DFT results

We ran r²SCAN on LaZr2 (Cmcm) (remark: metallic, and in good metals electrons carry most of the heat) and found that its bulk/shear modulus ratio is 2.34, its speed of longitudinal sound waves is 3.74 km/s, its transverse sound velocity is 1.95 km/s, its average elastic wave velocity vm is 2.18 km/s, its TD is 215 K and its minimum lattice contribution to the thermal conductivity is 0.46 W/(m K).

When monoclinic Nb3VMo (C2/m, no. 12) is calculated with r²SCAN (remark: metallic, and in good metals electrons carry most of the heat), the bulk/shear modulus ratio is 2.98, the speed of longitudinal sound waves is 5.47 km/s, the transverse sound velocity is 2.63 km/s, the average elastic wave velocity vm is 2.96 km/s, the TD is 344 K and the minimum lattice contribution to the thermal conductivity is 0.91 W/(m K).

When trigonal BaSrAg2Bi2 (P-3m1, no. 164) is calculated with r²SCAN+rVV10 (remark: metallic, and in good metals electrons carry most of the heat), the bulk/shear modulus ratio is 1.56, the speed of longitudinal sound waves is 3.19 km/s, the transverse sound velocity is 1.87 km/s, the average elastic wave velocity vm is 2.08 km/s, the TD is 197 K and the minimum lattice contribution to the thermal conductivity is 0.39 W/(m K).

We ran r²SCAN+rVV10 on orthorhombic KBaPS4 (Pnma, no. 62) and found that its bulk/shear modulus ratio is 2.12, its speed of longitudinal sound waves is 3.40 km/s, its transverse sound velocity is 1.83 km/s, its average elastic wave velocity vm is 2.04 km/s, its TD is 202 K and its minimum lattice contribution to the thermal conductivity is 0.43 W/(m K).

We ran r²SCAN on TiV3Mo4 (P4/mmm) (remark: metallic, and in good metals electrons carry most of the heat) and found that its bulk/shear modulus ratio is 5.86, its speed of longitudinal sound waves is 5.69 km/s, its transverse sound velocity is 2.12 km/s, its average elastic wave velocity vm is 2.41 km/s, its TD is 293 K and its minimum lattice contribution to the thermal conductivity is 0.93 W/(m K).

We ran r²SCAN on tetragonal Hf2MnPd (P4/mmm, no. 123) (remark: metallic, and in good metals electrons carry most of the heat) and found that its bulk/shear modulus ratio is 2.66, its speed of longitudinal sound waves is 4.45 km/s, its transverse sound velocity is 2.23 km/s, its average elastic wave velocity vm is 2.50 km/s, its TD is 291 K and its minimum lattice contribution to the thermal conductivity is 0.76 W/(m K).

When monoclinic Cd4GeSe6 (Cc, no. 9) is calculated with r²SCAN+rVV10, the bulk/shear modulus ratio is 2.13, the speed of longitudinal sound waves is 3.29 km/s, the transverse sound velocity is 1.77 km/s, the average elastic wave velocity vm is 1.97 km/s, the TD is 197 K and the minimum lattice contribution to the thermal conductivity is 0.43 W/(m K).

We ran r²SCAN+U on double perovskite lanthanum nickel manganese oxide (P21/c, no. 14) and found that its bulk/shear modulus ratio is 2.05, its speed of longitudinal sound waves is 6.31 km/s, its transverse sound velocity is 3.43 km/s, its average elastic wave velocity vm is 3.83 km/s, its TD is 503 K and its minimum lattice contribution to the thermal conductivity is 1.4 W/(m K).

We ran r²SCAN+rVV10 on tetragonal Ru(CO)6(BF4)2 (I4/m, no. 87) and found that its bulk/shear modulus ratio is 1.60, its speed of longitudinal sound waves is 3.62 km/s, its transverse sound velocity is 2.11 km/s, its average elastic wave velocity vm is 2.34 km/s, its TD is 300 K and its minimum lattice contribution to the thermal conductivity is 0.81 W/(m K).

Experiment gives GeO2 (amorphous) a longitudinal speed of sound of 3.61 km/s (290 K) and a Debye temperature of 307 K (from elastic constants, sound velocities). Experiment gives GeO2 (rutile, P42/mnm) a transverse speed of sound of 4.9 km/s (298 K). When monoclinic germanium(IV) oxide (GeO2) (C2, no. 5) is calculated with r²SCAN, the bulk/shear modulus ratio is 1.57, the speed of longitudinal sound waves is 3.85 km/s, the transverse sound velocity is 2.26 km/s, the average elastic wave velocity vm is 2.50 km/s, the TD is 294 K and the minimum lattice contribution to the thermal conductivity is 0.73 W/(m K).

When C2H14N6O6P2Zn (Fdd2) is calculated with r²SCAN+rVV10, the bulk/shear modulus ratio is 3.06, the speed of longitudinal sound waves is 4.89 km/s, the transverse sound velocity is 2.33 km/s, the average elastic wave velocity vm is 2.62 km/s, the TD is 363 K and the minimum lattice contribution to the thermal conductivity is 1.1 W/(m K).

When orthorhombic Ag2MnGeSe4 (Pmn21, no. 31) is calculated with r²SCAN+rVV10, the bulk/shear modulus ratio is 4.04, the speed of longitudinal sound waves is 3.51 km/s, the transverse sound velocity is 1.51 km/s, the average elastic wave velocity vm is 1.71 km/s, the TD is 174 K and the minimum lattice contribution to the thermal conductivity is 0.43 W/(m K).